DFT results

Compound  Space group  Theory  Shear modulus [GPa]  Young's modulus of elasticity [GPa]
α-YSF  P4/nmm  DFT-r2SCAN  61  155
rutile-type iron dioxide  -  r²SCAN+U  68  177
aluminum oxyfluoride (AlOF)  #31  DFT-r2SCAN  68  176
K7LiSc8Cl16F16  Fmm2  DFT-r2SCAN  18  44
MgGeTeO6  P-31c  r²SCAN+rVV10  82  208
chalcopyrite copper aluminum disulfide  #122  DFT-r2SCAN  38  100
PaB2P2N7  #31  DFT-r2SCAN  116  251
La2LuScO6  R3  DFT-r2SCAN  70  179
hafnium oxysulfide (HfOS)  #198  DFT-r2SCAN  65  170
magnesium peroxide (MgO2)  #205  DFT-r2SCAN  94  231
boron thiophosphate (BPS4)  #82  r²SCAN+rVV10  33  79
marcasite-type RuP2  Pnnm  DFT-r2SCAN  153  365
layered RhLiO2  -  DFT-r2SCAN  57.7  151
gamma-lithium metaborate  -  DFT-r2SCAN  121  293
NdSeF  P4/nmm  DFT-r2SCAN  48  124
delafossite CuAlO2  R-3m  DFT-r2SCAN  89  230